Computed values

Nb7Pt in R-3m by r2SCAN -> shear modulus 69.7 GPa, E 187 GPa, lateral contraction ratio ν 0.34, calculated density 10 g/cm3, incompressibility K 193 GPa, universal anisotropic index 0.10
CuSn4Sr in No. 11 by r2SCAN -> unscreened Drude ħω_p 4.81 eV, lowest bare plasma energy over all polarisations 2.98 eV, lowest plasmon energy 12.93 eV, LSPR quality factor −ε′/ε″ (λ = 633 nm) 0.52, total solar absorptance of an opaque surface 30 %, light transmittance τv of a 10 nm layer 17 %
O4Pt2Rb3 in No. 63 by r2SCAN -> electric field gradient Vzz at O -7.15 ×10²¹ V/m², quadrupole asymmetry parameter for oxygen 0.82, magnitude of the O quadrupole coupling constant 4.43 MHz, highest-frequency O NQR line 1.21 MHz
CrRbTe2 in No. 164 by r2SCAN+rVV10 -> energy separation to the next valence band of the same spin 0.00 eV